Calculations on Br6 Hg1 Pa1 Pb1 [P-31c] with r²SCAN+rVV10 yield a nearest neighbours (Pa–Br) of 2.81 Å, a nearest neighbours (Pb–Br) of 3.02 Å and a nearest neighbours (Hg–Br) of 3.47 Å.
With r²SCAN, we obtain for Ir1 K2 O6 Zr1 [Fm-3m] a formation energy of -2.06 eV/atom.
With HSE06, we obtain for As2 K2 Zr1 [Ibam] a calculated band gap of 1.23 eV.
With r²SCAN, we obtain for Na1 O5 P1 Pu1 [C2/c] an electron density of states mass of 9.0 m_e, an effective density of conduction states at 300 K of 6.7e+20 per cm³, a distance to the next conduction band of its spin of 0.19 eV, a distance to the conduction bottom of the other spin of 1.36 eV, a hole mass of 6.0 m_e and a hole density of states mass of 10 m_e.
Calculations on EuCrGeO5 [Pbam] with r²SCAN+U yield a density of 6.50 g/cm³.
Calculations on Mg7Pd2Zn [P3m1] with r²SCAN yield a plasma frequency of 6.08 eV, a rms Fermi velocity of 8.89 ×10⁵ m/s, a resistivity times mean free path of 12.4 ×10⁻¹⁶ Ω m², a lowest plasma frequency of 5.73 eV, a highest plasma frequency of 6.25 eV and a resistivity times mean free path along best axis of 11.7 ×10⁻¹⁶ Ω m².
With r²SCAN+rVV10, we obtain for Br2 Cl4 Hf1 Se4 [P-1] an electron effective mass of 6.10 m_e.
Calculations on Cu1 Hf1 Sn1 [P6$_3$mc] with r²SCAN yield a mean Bader charge (Hf) of 1.29 e, a mean Bader charge (Cu) of -0.58 e and a mean Bader charge (Sn) of -0.72 e.